First-principles data

With the study of doping limits (r2SCAN, against HSE06's band edges), we obtain for Na2Zn2W2O9 in P-3c1, No. 165 a p-type doping limit relative to the valence band maximum of 1.99 eV.
Calculations on luzonite-type Ga0.75Al0.25As with the study of doping limits (r2SCAN, against HSE06's band edges) yield a p-type doping limit relative to the valence band maximum of -0.59 eV and an n-type Fermi-level pinning position below the conduction band edge of -0.223 eV.
With the study of doping limits (r2SCAN+rVV10, against HSE06's band edges), we obtain for RbSn3As3 in Pnma a p-type doping limit relative to the valence band maximum of -0.47 eV and an n-type Fermi-level pinning position below the conduction band edge of -0.16 eV.
Calculations on ZnGeTeO6 in P321, No. 150 with the study of doping limits (r2SCAN, against HSE06's band edges) yield a p-type doping limit relative to the valence band maximum of 2.01 eV and an n-type Fermi-level pinning position below the conduction band edge of 0.38 eV.
With the study of doping limits (r2SCAN, against HSE06's band edges), we obtain for CaAlTaO5 in C2/c, No. 15 a p-type doping limit relative to the valence band maximum of 1.76 eV.
With the study of doping limits (r2SCAN+rVV10, against HSE06's band edges), we obtain for chalcopyrite CuAlSe2 in I-42d a p-type doping limit relative to the valence band maximum of -0.33 eV and an n-type Fermi-level pinning position below the conduction band edge of 1.23 eV.
With the study of doping limits (r2SCAN, against HSE06's band edges), we obtain for BiScO4 in Cmmm a p-type doping limit relative to the valence band maximum of 1.32 eV and an n-type Fermi-level pinning position below the conduction band edge of -0.53 eV.
Calculations on InAl2P3 in Imm2, No. 44 with the study of doping limits (r2SCAN, against HSE06's band edges) yield a p-type doping limit relative to the valence band maximum of -0.17 eV, an n-type Fermi-level pinning position below the conduction band edge of -0.50 eV and a larger of the doping-limit offsets EC − E_lim(n) and E_lim(p) − EV of -0.17 eV.
With the study of doping limits (r2SCAN+rVV10, against HSE06's band edges), we obtain for AgCd2AlTe4 in I-42m, No. 121 a p-type doping limit relative to the valence band maximum of 0.37 eV and an n-type Fermi-level pinning position below the conduction band edge of 0.66 eV.
With the study of doping limits (r2SCAN, against HSE06's band edges), we obtain for tetragonal zirconia a p-type doping limit relative to the valence band maximum of 1.96 eV.
Calculations on Sm2(CN2)3 in R-3c with the study of doping limits (r2SCAN+rVV10, against HSE06's band edges) yield a p-type doping limit relative to the valence band maximum of 2.11 eV.
Calculations on NaBa3SbO6 in R-3c with the study of doping limits (r2SCAN, against HSE06's band edges) yield a p-type doping limit relative to the valence band maximum of 0.71 eV.
With the study of doping limits (r2SCAN+rVV10, against HSE06's band edges), we obtain for Ga5As3Te3 in Pc a p-type doping limit relative to the valence band maximum of -0.38 eV and an n-type Fermi-level pinning position below the conduction band edge of 0.09 eV.
Calculations on Sc2MoO6 in P321 with the study of doping limits (r2SCAN, against HSE06's band edges) yield a p-type doping limit relative to the valence band maximum of 2.36 eV and an n-type Fermi-level pinning position below the conduction band edge of 0.05 eV.
Calculations on ThTiO4 in I41/amd, No. 141 with the study of doping limits (r2SCAN+rVV10, against HSE06's band edges) yield a p-type doping limit relative to the valence band maximum of 1.19 eV.
With the study of doping limits (r2SCAN+rVV10, against HSE06's band edges), we obtain for SbAsSe3 in P21/c, No. 14 a p-type doping limit relative to the valence band maximum of 0.07 eV, an n-type Fermi-level pinning position below the conduction band edge of 0.33 eV and a lower of the n-type and p-type doping limits of 0.07 eV.